Q: What does HSE06 give for Be on Si's site in α-quartz SiO2 (space group P3221) (charge -1, spin 1/2, about C1 symmetry, nucleus: O with 1 Si at 1.62 Å and 1 Be at 1.64 Å, 2.27 Å from the atom with the most spin)?
A: The ¹⁷O isotropic hyperfine coupling constant is -61.2 MHz, the axial component of the ¹⁷O hyperfine tensor, (A∥ − A_iso)/2 is -74.8 MHz, the ¹⁷O CQ is -7.34 MHz, the asymmetry parameter of the electric-field-gradient (EFG) tensor is 0.83, the net unpaired spin inside the atomic Voronoi polyhedron is 0.468 electrons and the Ns↑ − Ns↓ in the atom's PAW sphere is 0.011 electrons.